At the optB88-vdW level, the YTi2Ga4 (101) surface (I4/mmm) (film thickness 8.3 Å) (remark: doubtful: it includes the strain energy of another functional's geometry) shows a surface energy of 1.44 J/m2. According to MACE-MPA-0 (machine-learned potential), the Ge2BiSbTe5 (010) surface (Cm) (film thickness 6.0 Å) has a surface energy of 0.08 J/m2. At the DFT (PBE) level, the δ2-molybdenum mononitride (10-10) surface (film thickness 7.5 Å) (remark: doubtful: it includes the strain energy of another functional's geometry) shows a surface energy of 1.30 J/m2. According to PW91, the (111) surface of fluorite-type PtAl2 (Fm-3m) (17.0 Å film) (remark: doubtful: it includes the strain energy of another functional's geometry) has a surface energy of 1.16 J/m2. According to DFT (PBEsol), the (010) surface of TaMo (Cmmm) (7.0 Å film) (remark: doubtful: it includes the strain energy of another functional's geometry) has a surface energy of 2.93 J/m2. According to DFT (PBEsol), the rocksalt niobium carbide (001) surface (Fm-3m) (film thickness 13.4 Å) (remark: doubtful: it includes the strain energy of another functional's geometry) has a surface energy of 1.67 J/m2. In the lab, NbC (Fm-3m) shows a mean surface energy of 2.35 J/m². At the PET-MAD-S 1.6+D3(BJ) (machine-learned potential) level, a (11-20) slab of potassium hexafluoroarsenate (KAsF6) (R-3) (film thickness 11.1 Å) shows a surface energy of 0.21 J/m2. According to SevenNet-l3i5 (machine-learned potential), the LaYAl6 (11-20) surface (P-6m2) (film thickness 16.1 Å) has a surface energy of 0.84 J/m2. At the rSCAN level, the CaBi2 (001) surface (Cmcm) (film thickness 11.3 Å) (remark: doubtful: it includes the strain energy of another functional's geometry) shows a surface energy of 0.52 J/m2. At the r2SCAN meta-GGA level, the (11-20) surface of GaAlN2 (P3m1) (7.9 Å film) shows a surface energy of 2.22 J/m2. According to PET-OMAD-S+D3(BJ) (machine-learned potential), the GaInN2 (11-20) surface (R-3m) (film thickness 4.8 Å) has a surface energy of 2.23 J/m2. According to DFT (PBEsol), the Mg3SSeTe (11-20) surface (P3m1) (film thickness 8.6 Å) (remark: doubtful: it includes the strain energy of another functional's geometry) has a surface energy of 0.45 J/m2. According to DFT (PBE), a (11-20) slab of calcium nitride chloride (Ca2NCl) (P-3m1) (film thickness 3.6 Å) has a surface energy of 0.55 J/m2. At the PW91 level, the ZrNbN2 (11-20) surface (P-6m2) (film thickness 9.1 Å) (remark: doubtful: it includes the strain energy of another functional's geometry) shows a surface energy of 2.31 J/m2. At the DFT (PBEsol) level, the (100) surface of epsilon-Ag3Sn (Pmmn) (9.5 Å film) shows a surface energy of 0.75 J/m2. According to SevenNet-l3i5+D3(BJ) (machine-learned potential), a (0001) slab of quartz (silica) (P3221) (film thickness 16.4 Å) has a surface energy of 2.40 J/m2. Experimentally, SiO2 (quartz, P3121) has a mean surface energy of 0.78 J/m² (powder).